Computed values

formula	space group	functional	r²SCAN energy gap without spin-orbit interaction [eV]	observed
K₂Ba₂US₆ (potassium barium uranium sulfide)	No. 12	DFT-r2SCAN	1.21	-
SrPbZn₂O₂S₂	No. 156	DFT-r2SCAN	2.74	-
Na₂Sc₂TiS₆ (sodium scandium titanium sulfide)	No. 12	DFT-r2SCAN	1.21	-
Tl2InPaS4	P2/m	DFT-r2SCAN	0.10	-
In2S3	C2/m	DFT-r2SCAN	0.92	In2S3 (I41/amd): band gap = 2.1 eV
FrLuO2	P63/mmc	DFT-r2SCAN	2.92	-
K₃IBrCl	No. 11	DFT-r2SCAN	4.72	-
RaPb(SO₄)₂	No. 26	DFT-r2SCAN	5.24	-